Relaxed structures from a DFT study of a free-standing (0001) film of 7 cation layers cut from α (corundum, R-3c) Al2O3; indexed on a 4.8 × 4.8 × 13.0 Å cell, 2×2 cell, bare, doped with 2 N for O and 1 O vacancy per 78 Å² cell

They can include metastable forms, forms that only their symmetry keeps from distorting, and reference structures, such as a clean host or a free molecule. Many lattices were held, and may come from another functional. Learned potentials proposed many of the starting structures, and made any amorphous part.

A film (56 Al, 2 N and 81 O atoms), relaxed in r2SCAN+rVV10:
139
Lattice="9.4992 0 0 4.7496 8.2266 0 0 0 27.5" pbc="T T F"
Al 0.022 0.035 7.023
Al 4.771 0.035 7.02
Al 2.396 4.148 7.022
Al 7.146 4.149 7.021
O 1.702 0.075 7.167
O 6.452 0.075 7.166
O 3.896 1.47 7.166
O 8.646 1.471 7.167
O 1.59 2.672 7.167
O 6.341 2.673 7.166
O 4.077 4.188 7.165
O 8.827 4.188 7.166
O 6.271 5.584 7.166
O 11.021 5.583 7.167
O 3.966 6.786 7.167
O 8.715 6.786 7.166
Al 4.771 2.777 8.04
Al 9.521 2.777 8.042
Al 7.146 6.89 8.042
Al 11.896 6.891 8.042
Al 2.396 1.406 8.306
Al 7.146 1.406 8.306
Al 4.771 5.519 8.306
Al 9.521 5.519 8.306
O 5.508 1.497 9.31
O 10.257 1.496 9.313
O 3.293 2.779 9.31
O 8.043 2.779 9.312
O 5.512 4.055 9.311
O 10.261 4.055 9.312
O 7.883 5.61 9.311
O 12.632 5.61 9.312
O 5.668 6.893 9.312
O 10.418 6.893 9.311
O 7.887 8.169 9.312
O 12.636 8.169 9.312
Al 0.021 0.035 10.195
Al 4.772 0.036 10.193
Al 2.396 4.148 10.193
Al 7.146 4.149 10.192
Al 4.771 2.777 10.633
Al 9.521 2.777 10.637
Al 7.146 6.892 10.636
Al 11.894 6.89 10.636
O 1.477 0.03 11.491
O 6.227 0.029 11.489
O 4.048 1.299 11.487
O 8.797 1.299 11.493
O 6.413 2.889 11.489
O 11.163 2.89 11.489
O 3.852 4.142 11.487
O 8.603 4.142 11.49
O 6.424 5.413 11.486
O 11.171 5.411 11.49
O 8.789 7.002 11.489
O 13.536 7.006 11.489
Al 2.397 1.405 12.323
Al 7.146 1.406 12.323
Al 4.771 5.522 12.314
Al 9.522 5.519 12.325
Al 4.771 0.029 12.814
Al 9.518 0.039 12.821
Al 7.15 4.149 12.814
Al 11.894 4.15 12.816
O 3.127 0.149 13.646
O 5.689 1.401 13.645
O 3.121 2.661 13.644
O 7.871 2.663 13.649
O 5.496 4.263 13.635
O 3.316 5.521 13.643
O 8.07 5.519 13.646
O 5.499 6.778 13.641
O 7.865 0.147 13.654
O 0.944 1.411 13.654
O 10.252 4.257 13.655
O 10.249 6.777 13.652
Al 4.772 2.778 14.438
Al 9.52 2.779 14.493
Al 7.147 6.893 14.478
Al 11.893 6.886 14.494
Al 2.395 1.406 14.982
Al 7.142 1.397 14.979
Al 4.769 5.528 14.96
Al 9.521 5.516 14.979
O 4.039 1.509 15.827
O 8.806 1.51 15.801
O 6.219 2.783 15.785
O 4.017 4.034 15.778
O 8.799 4.023 15.803
O 6.426 5.612 15.795
O 11.161 5.635 15.814
O 8.6 6.886 15.808
O 13.344 6.904 15.789
O 6.422 8.143 15.791
O 11.139 8.164 15.841
O 11.008 2.775 15.855
Al 0.032 0.033 16.645
Al 4.738 0.019 16.717
Al 7.17 4.133 16.652
Al 11.895 4.183 16.696
Al 4.748 2.804 17.001
Al 9.513 2.736 17.133
Al 7.176 6.861 17.099
Al 11.859 6.909 17.129
O 5.646 4.15 17.925
O 12.64 5.441 17.925
O 5.521 6.999 17.907
O 8.046 0.038 17.971
O 0.758 1.281 18.009
O 5.476 1.353 18.046
O 7.857 2.829 17.962
O 10.396 4.098 17.985
O 7.861 5.382 18.005
O 10.221 6.96 18.005
O 8.038 8.206 18.004
N 3.337 2.909 18.328
Al 4.771 5.604 18.739
Al 7.147 1.345 19.033
Al 2.377 1.296 19.107
Al 9.519 5.415 19.128
Al 7.08 4.069 19.237
Al 9.476 0.016 19.259
Al 11.69 4.011 19.303
Al 9.481 8.059 19.371
Al 4.721 2.416 19.485
O 4.056 6.751 20.032
O 6.354 0.035 20.114
O 6.31 2.69 20.054
O 6.089 5.338 20.065
O 1.525 0.006 20.151
O 3.872 1.14 20.228
O 8.608 1.294 20.18
O 1.627 2.58 20.245
O 8.594 4.14 20.169
O 8.705 6.698 20.192
N 11.016 5.288 20.321
Al 7.024 6.736 20.336
Al 11.884 6.762 20.392
Al 9.463 2.728 20.48

A film (56 Al, 2 N and 81 O atoms), relaxed in r2SCAN+rVV10:
139
Lattice="9.4992 0 0 4.7496 8.2266 0 0 0 27.4" pbc="T T F"
Al 2.405 4.089 7.004
Al 7.155 4.089 7.006
Al 4.78 8.203 7.005
Al 9.529 8.202 7.004
O 1.711 0.016 7.149
O 6.46 0.016 7.149
O 3.905 1.411 7.149
O 1.599 2.614 7.149
O 4.086 4.129 7.149
O 6.28 5.525 7.15
O 11.029 5.524 7.149
O 3.974 6.727 7.149
O 8.724 6.727 7.149
O 8.654 1.412 7.15
O 6.349 2.614 7.15
O 8.835 4.129 7.15
Al 4.779 2.718 8.025
Al 9.53 2.718 8.026
Al 7.155 6.831 8.025
Al 11.904 6.831 8.023
Al 2.405 1.347 8.289
Al 7.154 1.347 8.29
Al 4.78 5.46 8.289
Al 9.529 5.46 8.29
O 5.517 1.437 9.295
O 10.266 1.438 9.294
O 3.302 2.72 9.294
O 8.052 2.721 9.296
O 5.521 3.997 9.295
O 10.27 3.997 9.296
O 7.892 5.55 9.295
O 12.641 5.551 9.294
O 5.677 6.834 9.295
O 10.427 6.834 9.294
O 7.895 8.11 9.295
O 12.645 8.11 9.294
Al 2.405 4.089 10.175
Al 7.154 4.09 10.179
Al 4.779 8.204 10.175
Al 9.529 8.202 10.176
Al 4.781 2.717 10.619
Al 9.528 2.719 10.62
Al 7.155 6.832 10.619
Al 11.904 6.831 10.617
O 4.055 1.24 11.472
O 8.806 1.24 11.471
O 1.671 2.831 11.473
O 6.423 2.832 11.474
O 3.861 4.082 11.468
O 8.61 4.085 11.477
O 6.434 5.353 11.473
O 11.18 5.354 11.472
O 4.047 6.945 11.47
O 8.796 6.944 11.472
O 6.236 8.198 11.471
O 10.985 8.197 11.471
Al 2.404 1.346 12.306
Al 7.155 1.348 12.305
Al 4.782 5.459 12.298
Al 9.529 5.462 12.308
Al 2.402 4.086 12.797
Al 7.159 4.091 12.806
Al 4.783 8.202 12.797
Al 9.525 8.207 12.798
O 3.131 0.088 13.633
O 7.88 0.092 13.625
O 0.946 1.346 13.634
O 5.702 1.346 13.631
O 3.131 2.605 13.627
O 7.885 2.603 13.637
O 5.508 4.201 13.628
O 10.253 4.206 13.633
O 3.33 5.459 13.616
O 8.078 5.467 13.642
O 5.511 6.718 13.628
O 10.251 6.724 13.628
Al 11.904 6.829 14.415
Al 4.782 2.718 14.465
Al 9.529 2.72 14.473
Al 7.155 6.836 14.481
Al 4.795 5.453 14.946
Al 2.406 1.352 14.954
Al 7.15 1.354 14.964
Al 9.519 5.464 14.968
O 8.783 1.432 15.828
O 4.054 1.461 15.785
O 6.233 2.723 15.787
O 10.965 2.722 15.776
O 4.034 3.984 15.777
O 8.782 3.97 15.794
O 6.438 5.573 15.795
O 11.186 5.572 15.768
O 8.634 6.849 15.828
O 13.37 6.848 15.753
O 6.438 8.096 15.786
O 11.175 8.096 15.803
Al 2.381 4.075 16.63
Al 4.806 8.184 16.631
Al 4.787 0.012 16.691
Al 7.149 4.081 16.684
Al 11.939 6.831 16.979
Al 4.756 2.712 17.084
Al 9.492 2.745 17.11
Al 7.179 6.847 17.12
O 0.764 1.292 17.942
O 3.105 2.844 17.937
O 5.675 4.067 17.915
O 10.4 4.128 17.942
O 3.147 5.392 17.935
O 5.515 6.958 17.929
O 3.299 0.028 17.983
O 5.479 1.28 17.983
O 7.889 2.816 18.025
O 7.886 5.371 17.973
O 10.312 6.93 18.027
N 12.735 8.008 18.283
Al 4.834 5.398 18.812
Al 2.384 1.44 18.984
Al 9.458 5.494 19.024
Al 7.112 1.397 19.086
Al 9.574 0.14 19.182
Al 11.829 4.155 19.225
Al 4.664 0.118 19.343
Al 7.091 4.205 19.36
Al 11.635 7.02 19.452
O 11.036 5.524 20.038
O 1.571 0.161 20.117
O 1.635 2.754 20.097
O 3.879 4.294 20.053
O 8.751 6.871 20.108
O 6.223 0.176 20.203
O 8.662 1.301 20.232
O 3.841 1.459 20.154
O 6.423 2.737 20.16
O 8.697 4.254 20.179
N 6.067 5.499 20.184
Al 9.475 2.773 20.385
Al 4.75 2.885 20.377
Al 7.068 6.873 20.396

A film (56 Al, 2 N and 81 O atoms), relaxed in r2SCAN+rVV10:
139
Lattice="9.4992 0 0 4.7496 8.2266 0 0 0 27.4" pbc="T T F"
Al 0.023 0.03 6.985
Al 4.772 0.029 6.985
Al 2.398 4.143 6.984
Al 7.147 4.143 6.987
O 1.703 0.069 7.129
O 6.452 0.07 7.128
O 3.897 1.465 7.129
O 8.647 1.465 7.129
O 1.592 2.668 7.129
O 6.341 2.667 7.129
O 4.078 4.183 7.128
O 8.828 4.183 7.13
O 6.272 5.579 7.13
O 11.022 5.578 7.128
O 3.967 6.781 7.128
O 8.716 6.78 7.129
Al 4.772 2.772 8.004
Al 9.522 2.771 8.005
Al 7.147 6.885 8.005
Al 11.897 6.885 8.003
Al 2.397 1.401 8.268
Al 7.147 1.401 8.268
Al 4.772 5.514 8.268
Al 9.522 5.514 8.269
O 5.508 1.491 9.275
O 10.259 1.491 9.274
O 3.294 2.774 9.274
O 8.044 2.774 9.275
O 10.263 4.05 9.275
O 5.513 4.051 9.274
O 7.883 5.604 9.276
O 12.634 5.604 9.273
O 5.67 6.887 9.275
O 10.419 6.887 9.273
O 7.887 8.163 9.274
O 12.637 8.163 9.273
Al 0.022 0.031 10.156
Al 4.771 0.029 10.155
Al 2.398 4.143 10.156
Al 7.147 4.143 10.158
Al 4.771 2.771 10.599
Al 9.523 2.773 10.599
Al 7.146 6.885 10.6
Al 11.896 6.885 10.596
O 6.227 0.024 11.449
O 8.8 1.295 11.449
O 11.173 5.407 11.45
O 1.48 0.024 11.454
O 4.047 1.293 11.453
O 1.666 2.883 11.453
O 6.413 2.887 11.452
O 3.854 4.135 11.452
O 8.602 4.138 11.454
O 6.423 5.406 11.455
O 8.788 6.998 11.452
O 13.538 6.998 11.45
Al 2.398 1.4 12.29
Al 7.147 1.404 12.278
Al 4.771 5.514 12.285
Al 9.522 5.514 12.284
Al 0.028 0.031 12.778
Al 4.771 0.033 12.777
Al 2.395 4.135 12.778
Al 7.145 4.147 12.785
O 3.13 0.14 13.62
O 7.873 0.146 13.596
O 0.947 1.401 13.611
O 5.692 1.404 13.607
O 3.125 2.657 13.618
O 7.874 2.662 13.609
O 5.493 4.253 13.62
O 10.249 4.256 13.61
O 3.317 5.506 13.603
O 8.069 5.521 13.616
O 5.498 6.769 13.608
O 10.247 6.771 13.604
Al 11.901 6.885 14.395
Al 4.77 2.767 14.454
Al 9.524 2.773 14.451
Al 7.142 6.888 14.453
Al 2.394 1.398 14.947
Al 7.152 1.412 14.925
Al 4.769 5.506 14.942
Al 9.519 5.514 14.94
O 13.348 6.89 15.739
O 11.146 8.151 15.737
O 4.044 1.514 15.787
O 8.799 1.499 15.763
O 6.214 2.776 15.767
O 10.979 2.775 15.775
O 4.015 4.04 15.804
O 8.793 4.033 15.76
O 6.433 5.616 15.764
O 11.165 5.624 15.774
O 8.632 6.885 15.814
O 6.422 8.13 15.765
Al 0.039 0.012 16.649
Al 4.788 0.051 16.633
Al 7.151 4.144 16.614
Al 11.862 4.141 16.674
Al 11.882 6.908 16.954
Al 4.747 2.787 17.087
Al 9.533 2.758 17.076
Al 7.134 6.857 17.089
O 3.263 0.023 17.934
O 8.025 0.005 17.883
O 0.74 1.274 17.932
O 7.871 2.9 17.871
O 5.662 4.151 17.933
O 5.501 6.947 17.93
O 5.497 1.318 17.978
O 3.11 2.833 17.991
O 10.42 4.108 17.958
O 7.885 5.424 17.991
O 12.598 5.46 17.991
N 10.449 7.023 18.249
Al 7.212 1.486 18.796
Al 2.304 1.346 18.974
Al 4.78 5.465 18.968
Al 9.513 5.449 19.078
Al 7.132 4.123 19.229
Al 9.337 8.18 19.17
Al 11.804 4.001 19.327
Al 14.197 8.206 19.305
Al 11.878 6.622 19.447
O 6.379 2.686 20.014
O 3.993 6.739 20.012
O 1.572 0.047 20.093
O 3.897 1.253 20.145
O 1.576 2.605 20.134
O 3.921 4.173 20.085
O 8.686 4.156 20.114
O 6.24 5.387 20.14
N 8.402 1.174 20.165
O 11.003 5.34 20.18
O 8.784 6.825 20.216
Al 4.729 2.718 20.251
Al 9.363 2.601 20.416
Al 7.101 6.813 20.382

A film (56 Al, 2 N and 81 O atoms), relaxed in r2SCAN+rVV10:
139
Lattice="9.4992 0 0 4.7496 8.2266 0 0 0 27.4" pbc="T T F"
Al 0.034 0.001 6.983
Al 4.783 0.001 6.985
Al 2.408 4.115 6.983
Al 7.158 4.114 6.982
O 1.714 0.041 7.128
O 6.464 0.041 7.129
O 3.908 1.437 7.128
O 8.658 1.436 7.127
O 1.603 2.639 7.127
O 6.352 2.639 7.127
O 4.089 4.155 7.128
O 8.838 4.155 7.127
O 6.283 5.55 7.128
O 11.032 5.55 7.129
O 3.977 6.752 7.128
O 8.727 6.752 7.129
Al 4.783 2.743 8.003
Al 9.533 2.743 8.002
Al 7.158 6.857 8.004
Al 11.908 6.857 8.005
Al 2.409 1.372 8.268
Al 7.158 1.372 8.268
Al 4.783 5.486 8.268
Al 9.533 5.486 8.268
O 5.52 1.462 9.273
O 10.269 1.463 9.272
O 3.306 2.746 9.273
O 8.055 2.745 9.272
O 5.524 4.022 9.272
O 10.273 4.022 9.272
O 7.895 5.576 9.274
O 12.644 5.576 9.274
O 5.68 6.858 9.273
O 10.43 6.859 9.275
O 7.899 8.135 9.274
O 12.648 8.135 9.275
Al 0.034 0.001 10.155
Al 4.783 0.002 10.157
Al 2.407 4.115 10.154
Al 7.158 4.114 10.154
Al 4.783 2.744 10.597
Al 9.532 2.743 10.595
Al 7.159 6.856 10.598
Al 11.906 6.857 10.6
O 1.675 2.856 11.448
O 6.424 2.856 11.45
O 8.614 4.108 11.449
O 6.434 5.378 11.45
O 6.239 8.221 11.448
O 4.063 1.265 11.451
O 8.809 1.265 11.451
O 3.864 4.11 11.45
O 11.183 5.378 11.452
O 4.049 6.969 11.452
O 8.801 6.969 11.454
O 10.988 8.222 11.456
Al 2.41 1.371 12.276
Al 7.158 1.373 12.285
Al 4.782 5.486 12.285
Al 9.532 5.485 12.287
Al 2.411 4.116 12.777
Al 7.154 4.119 12.775
Al 4.779 8.224 12.778
Al 9.536 8.226 12.785
O 3.135 0.112 13.606
O 7.88 0.115 13.613
O 0.958 1.373 13.599
O 5.706 1.378 13.617
O 3.137 2.629 13.603
O 7.878 2.635 13.604
O 5.51 4.227 13.609
O 10.261 4.228 13.607
O 3.325 5.485 13.614
O 8.081 5.481 13.608
O 5.51 6.742 13.608
O 10.265 6.739 13.62
Al 4.78 2.749 14.44
Al 9.53 2.742 14.397
Al 7.162 6.852 14.443
Al 11.91 6.853 14.459
Al 2.415 1.366 14.926
Al 7.149 1.377 14.943
Al 4.78 5.491 14.938
Al 9.541 5.485 14.95
O 8.816 1.488 15.742
O 4.065 1.479 15.759
O 6.259 2.761 15.803
O 11.012 2.76 15.756
O 4.06 4.007 15.762
O 8.8 4.007 15.776
O 6.427 5.594 15.77
O 11.17 5.566 15.824
O 8.608 6.853 15.758
O 13.348 6.866 15.76
O 6.412 8.119 15.762
O 11.158 8.111 15.772
Al 4.755 8.221 16.617
Al 9.516 8.213 16.633
Al 2.456 4.081 16.685
Al 7.167 4.144 16.685
Al 4.792 2.757 17.047
Al 9.57 2.755 16.955
Al 7.122 6.836 17.06
Al 11.868 6.896 17.094
O 8.03 0.05 17.926
O 0.765 1.303 17.909
O 5.511 1.268 17.947
O 5.49 7.001 17.948
O 8.061 8.174 17.889
O 7.942 2.838 17.988
O 5.66 4.182 17.968
O 7.842 5.416 17.97
O 12.634 5.491 17.956
O 10.248 6.956 17.996
N 3.238 2.874 18.123
N 10.333 3.955 18.257
Al 2.471 1.286 18.734
Al 7.088 1.404 19.006
Al 4.731 5.61 19.005
Al 9.459 5.527 19.068
Al 9.474 0.101 19.214
Al 11.925 4.317 19.178
Al 4.779 0.022 19.269
Al 9.245 2.951 19.414
Al 7.002 4.245 19.35
Al 4.55 2.811 19.718
O 1.565 0.277 20.041
O 8.665 1.459 20.024
O 6.271 2.751 19.986
O 6.336 0.143 20.144
O 3.811 1.299 20.079
O 6.199 5.607 20.142
O 4.04 6.946 20.122
O 8.776 6.883 20.142
O 3.908 4.35 20.174
O 8.565 4.31 20.191
O 11.005 5.473 20.223
Al 7.104 7.023 20.339
Al 11.879 6.909 20.418

A film (56 Al, 2 N and 81 O atoms), relaxed in r2SCAN+rVV10:
139
Lattice="9.4992 0 0 4.7496 8.2266 0 0 0 27.4" pbc="T T F"
Al 7.114 4.105 6.991
Al 11.863 4.105 6.994
Al 9.489 8.219 6.99
Al 14.238 8.219 6.991
O 1.67 0.033 7.133
O 6.42 0.033 7.133
O 3.864 1.428 7.133
O 8.614 1.428 7.134
O 1.558 2.63 7.134
O 6.308 2.63 7.133
O 4.045 4.146 7.134
O 8.795 4.146 7.134
O 6.239 5.541 7.133
O 10.989 5.541 7.134
O 3.933 6.743 7.133
O 8.684 6.743 7.132
Al 4.739 2.734 8.009
Al 9.489 2.735 8.01
Al 7.114 6.848 8.007
Al 11.864 6.848 8.009
Al 2.364 1.364 8.273
Al 7.114 1.363 8.273
Al 4.739 5.477 8.273
Al 9.489 5.477 8.273
O 5.477 1.454 9.278
O 10.226 1.454 9.281
O 3.263 2.737 9.278
O 8.012 2.737 9.279
O 5.482 4.013 9.28
O 10.231 4.013 9.279
O 7.852 5.567 9.277
O 12.601 5.567 9.279
O 5.637 6.851 9.278
O 10.388 6.851 9.279
O 7.856 8.127 9.277
O 12.606 8.127 9.278
Al 7.117 4.106 10.161
Al 11.866 4.106 10.163
Al 9.49 8.221 10.161
Al 14.239 8.219 10.162
Al 4.743 2.736 10.603
Al 9.491 2.734 10.605
Al 7.116 6.849 10.6
Al 11.864 6.849 10.603
O 4.02 1.259 11.455
O 8.767 1.258 11.461
O 6.386 2.846 11.459
O 11.134 2.849 11.459
O 3.821 4.1 11.456
O 8.573 4.098 11.456
O 6.394 5.369 11.453
O 11.143 5.369 11.458
O 8.759 6.962 11.453
O 13.505 6.962 11.454
O 6.197 8.214 11.455
O 10.948 8.216 11.458
Al 2.368 1.365 12.288
Al 7.117 1.364 12.3
Al 4.74 5.477 12.282
Al 9.492 5.477 12.287
Al 7.115 4.1 12.783
Al 11.864 4.105 12.79
Al 9.499 8.222 12.782
Al 14.237 8.226 12.786
O 3.1 0.11 13.603
O 7.842 0.107 13.622
O 0.918 1.367 13.614
O 5.666 1.364 13.623
O 3.098 2.62 13.623
O 7.844 2.625 13.629
O 5.462 4.215 13.606
O 10.215 4.214 13.621
O 3.285 5.479 13.619
O 8.041 5.475 13.602
O 5.462 6.734 13.598
O 10.218 6.737 13.612
Al 4.749 2.736 14.443
Al 7.114 6.851 14.387
Al 9.493 2.727 14.466
Al 11.862 6.852 14.457
Al 2.369 1.363 14.945
Al 4.724 5.48 14.933
Al 9.493 5.473 14.939
Al 7.133 1.364 14.964
O 6.391 5.546 15.719
O 6.384 8.097 15.739
O 4.017 1.451 15.801
O 8.788 1.464 15.789
O 6.197 2.743 15.789
O 10.959 2.748 15.779
O 4.007 3.989 15.782
O 8.762 4.003 15.8
O 11.134 5.596 15.765
O 8.57 6.848 15.763
O 13.328 6.86 15.789
O 11.127 8.119 15.787
Al 7.118 4.115 16.647
Al 11.848 4.123 16.633
Al 4.777 8.211 16.713
Al 9.489 8.192 16.68
Al 7.084 6.795 16.928
Al 4.731 2.706 17.049
Al 9.525 2.733 17.096
Al 11.854 6.889 17.074
O 7.88 2.771 17.934
O 12.542 5.391 17.902
O 0.759 1.312 17.975
O 5.494 1.296 18.007
O 3.127 2.841 17.988
O 5.599 4.034 18.029
O 10.4 4.11 17.985
O 10.25 6.978 17.966
O 7.998 8.196 17.987
O 12.772 8.214 17.984
N 7.776 5.445 18.146
N 5.588 6.915 18.066
Al 4.614 5.51 18.755
Al 7.178 1.324 18.994
Al 2.374 1.406 19.037
Al 9.502 5.508 19.04
Al 7.307 3.974 19.157
Al 4.797 0.005 19.328
Al 11.864 4.132 19.252
Al 7.209 6.971 19.297
Al 4.82 8.191 19.297
Al 4.808 2.801 19.931
O 4.017 4.301 20.036
O 1.657 0.082 20.105
O 8.671 1.289 20.139
O 3.922 1.37 20.078
O 6.493 2.75 20.129
O 11.028 5.449 20.13
O 8.769 6.837 20.1
O 6.375 0.105 20.159
O 1.718 2.736 20.168
O 8.73 4.172 20.212
O 4.099 6.768 20.153
Al 9.549 2.707 20.41
Al 11.927 6.858 20.375

A film (56 Al, 2 N and 81 O atoms), relaxed in r2SCAN+rVV10:
139
Lattice="9.4992 0 0 4.7496 8.2266 0 0 0 27.4" pbc="T T F"
Al 2.378 4.091 6.982
Al 7.128 4.091 6.978
Al 4.752 8.204 6.98
Al 9.502 8.205 6.978
O 1.683 0.018 7.123
O 6.433 0.018 7.123
O 3.878 1.413 7.123
O 8.627 1.414 7.124
O 1.572 2.616 7.124
O 6.322 2.616 7.123
O 4.059 4.131 7.124
O 8.808 4.131 7.124
O 6.252 5.526 7.123
O 11.002 5.527 7.124
O 3.947 6.729 7.124
O 8.697 6.729 7.123
Al 4.752 2.72 7.999
Al 9.502 2.72 8
Al 7.127 6.834 7.997
Al 11.877 6.834 8
Al 2.378 1.349 8.264
Al 7.127 1.349 8.264
Al 4.752 5.462 8.263
Al 9.502 5.463 8.263
O 5.49 1.441 9.269
O 10.238 1.441 9.271
O 3.275 2.724 9.269
O 8.025 2.723 9.269
O 5.494 3.999 9.27
O 10.243 4 9.27
O 7.865 5.554 9.268
O 12.613 5.554 9.269
O 5.649 6.837 9.268
O 10.4 6.838 9.27
O 7.868 8.113 9.268
O 12.617 8.114 9.269
Al 2.378 4.093 10.153
Al 7.129 4.093 10.151
Al 4.751 8.205 10.153
Al 9.502 8.207 10.15
Al 4.754 2.723 10.594
Al 9.502 2.721 10.596
Al 7.127 6.836 10.591
Al 11.875 6.837 10.594
O 4.031 1.246 11.446
O 1.646 2.836 11.449
O 6.397 2.834 11.45
O 3.832 4.088 11.447
O 8.584 4.086 11.447
O 6.404 5.357 11.444
O 11.154 5.357 11.449
O 8.77 6.949 11.444
O 4.016 6.95 11.446
O 6.208 8.202 11.447
O 10.959 8.204 11.449
O 8.777 1.245 11.452
Al 2.378 1.352 12.278
Al 7.128 1.352 12.291
Al 4.751 5.465 12.273
Al 9.503 5.465 12.278
Al 2.374 4.094 12.78
Al 7.127 4.089 12.773
Al 4.748 8.214 12.778
Al 9.51 8.209 12.772
O 3.11 0.098 13.595
O 7.852 0.096 13.614
O 0.928 1.356 13.606
O 5.676 1.353 13.612
O 3.108 2.609 13.612
O 7.855 2.613 13.621
O 5.472 4.204 13.595
O 10.225 4.203 13.612
O 3.295 5.468 13.61
O 8.051 5.464 13.594
O 5.473 6.722 13.591
O 10.228 6.726 13.604
Al 4.759 2.725 14.425
Al 7.124 6.84 14.381
Al 9.504 2.717 14.46
Al 11.872 6.842 14.451
Al 2.378 1.352 14.937
Al 4.734 5.471 14.926
Al 9.503 5.463 14.931
Al 7.144 1.353 14.957
O 6.399 5.53 15.717
O 6.393 8.085 15.731
O 4.027 1.438 15.789
O 8.8 1.455 15.781
O 6.207 2.735 15.779
O 10.973 2.738 15.774
O 4.014 3.978 15.771
O 8.776 3.993 15.792
O 11.143 5.589 15.757
O 8.578 6.835 15.756
O 13.337 6.851 15.781
O 11.134 8.112 15.782
Al 7.137 4.101 16.644
Al 11.857 4.119 16.629
Al 4.788 8.202 16.706
Al 9.493 8.179 16.678
Al 7.092 6.782 16.923
Al 4.739 2.696 17.015
Al 9.541 2.722 17.091
Al 11.863 6.884 17.07
O 7.895 2.764 17.923
O 12.55 5.386 17.893
O 0.774 1.3 17.967
O 5.5 1.301 18.005
O 3.149 2.83 17.986
O 5.591 4.005 18.038
O 10.415 4.101 17.978
O 10.258 6.974 17.961
O 8.006 8.182 17.977
O 12.784 8.21 17.976
N 7.782 5.429 18.142
N 5.597 6.902 18.062
Al 4.616 5.507 18.759
Al 7.193 1.317 18.996
Al 2.388 1.396 19.04
Al 9.515 5.501 19.035
Al 7.331 3.96 19.161
Al 4.806 -0.001 19.335
Al 11.876 4.126 19.257
Al 7.218 6.96 19.291
Al 4.833 8.184 19.291
Al 4.827 2.8 19.772
O 4.027 4.291 20.024
O 1.669 0.071 20.101
O 8.687 1.282 20.133
O 3.939 1.375 20.058
O 6.502 2.734 20.107
O 11.038 5.445 20.125
O 4.109 6.765 20.15
O 8.777 6.826 20.095
O 6.389 0.093 20.152
O 1.726 2.727 20.162
O 8.748 4.164 20.213
Al 9.562 2.697 20.422
Al 11.939 6.85 20.384

A film (56 Al, 2 N and 81 O atoms), relaxed in r2SCAN+rVV10:
139
Lattice="9.4992 0 0 4.7496 8.2266 0 0 0 27.4" pbc="T T F"
Al 4.722 0.001 7.024
Al 7.099 4.111 7.027
Al 11.858 4.115 7.048
Al 14.228 8.224 7.061
O 1.662 0.042 7.178
O 6.402 0.043 7.178
O 3.856 1.437 7.197
O 8.6 1.434 7.174
O 1.55 2.64 7.18
O 6.289 2.64 7.188
O 4.038 4.153 7.205
O 8.781 4.155 7.173
O 6.224 5.544 7.196
O 10.978 5.549 7.176
O 3.919 6.748 7.189
O 8.666 6.753 7.174
Al 9.476 2.741 8.047
Al 4.728 2.74 8.082
Al 7.1 6.859 8.058
Al 11.846 6.859 8.054
Al 2.35 1.375 8.325
Al 7.101 1.371 8.317
Al 4.726 5.489 8.338
Al 9.476 5.486 8.313
O 10.212 1.463 9.321
O 3.252 2.745 9.34
O 7.995 2.746 9.308
O 10.219 4.02 9.323
O 7.84 5.583 9.322
O 12.583 5.571 9.336
O 5.618 6.878 9.327
O 10.367 6.852 9.314
O 7.835 8.141 9.33
O 12.586 8.138 9.324
O 5.473 1.469 9.354
O 5.474 4.011 9.356
Al 9.463 0.015 10.231
Al 7.126 4.113 10.177
Al 11.85 4.106 10.223
Al 9.464 8.219 10.21
Al 9.491 2.752 10.644
Al 11.836 6.828 10.644
Al 4.739 2.748 10.686
Al 7.095 6.89 10.654
O 6.318 5.413 11.448
O 1.427 0.017 11.532
O 4.011 1.27 11.52
O 8.752 1.314 11.491
O 11.132 2.853 11.51
O 3.813 4.121 11.52
O 8.549 4.092 11.489
O 11.114 5.366 11.523
O 8.733 6.977 11.502
O 13.469 6.997 11.501
O 10.895 8.183 11.469
O 6.417 2.858 11.594
Al 7.068 1.242 12.28
Al 2.37 1.385 12.363
Al 4.678 5.543 12.352
Al 9.444 5.473 12.388
Al 7.018 4.331 12.734
Al 2.377 4.114 12.846
Al 9.481 0.058 12.898
Al 9.477 8.217 12.858
O 3.101 0.117 13.701
N 7.854 0.314 13.707
O 0.955 1.41 13.71
O 5.645 1.417 13.666
O 3.115 2.636 13.694
O 5.443 4.246 13.663
O 10.274 4.166 13.709
N 8.064 5.412 13.706
O 3.283 5.504 13.681
O 5.457 6.757 13.683
O 10.249 6.765 13.686
Al 4.765 2.761 14.504
Al 7.137 6.801 14.501
Al 11.895 6.917 14.482
Al 9.734 2.754 14.69
Al 2.452 1.322 15.032
Al 4.752 5.498 15.016
Al 9.479 5.496 14.993
Al 7.103 1.246 15.128
O 6.284 2.743 15.786
O 4.075 1.471 15.875
O 8.81 1.514 15.882
O 11.052 2.704 15.926
O 8.824 3.949 15.868
O 4.05 3.991 15.858
O 6.388 5.582 15.883
O 11.154 5.571 15.86
O 8.59 6.862 15.9
O 13.331 6.862 15.866
O 6.405 8.105 15.862
O 11.11 8.071 15.928
Al 2.41 4.125 16.727
Al 7.156 4.108 16.694
Al 4.77 8.212 16.716
Al 9.487 8.203 16.761
Al 4.762 2.729 17.16
Al 9.516 2.728 17.23
Al 7.135 6.838 17.15
Al 11.873 6.829 17.155
O 5.668 4.087 18.029
O 3.128 5.38 18.044
O 7.883 5.37 18.037
O 5.505 6.938 18.047
O 12.784 8.215 18.041
O 0.756 1.263 18.063
O 5.502 1.275 18.054
O 3.144 2.823 18.066
O 7.873 2.817 18.05
O 10.419 4.098 18.063
O 10.255 6.929 18.083
O 8.031 8.21 18.066
Al 4.767 5.47 19.043
Al 2.393 1.356 19.07
Al 7.138 1.355 19.062
Al 9.514 5.468 19.065
Al 2.391 4.096 19.327
Al 7.141 4.094 19.304
Al 4.764 8.212 19.317
Al 9.514 8.207 19.341
O 1.579 0.089 20.205
O 6.336 0.092 20.207
O 3.891 1.29 20.21
O 8.641 1.293 20.199
O 1.695 2.687 20.208
O 6.446 2.69 20.194
O 3.964 4.208 20.192
O 8.707 4.196 20.194
O 6.265 5.401 20.177
O 11.016 5.4 20.207
O 4.069 6.799 20.186
O 8.814 6.795 20.21
Al 4.765 2.729 20.328
Al 7.133 6.838 20.338
Al 11.889 6.839 20.334
Al 9.515 2.725 20.376
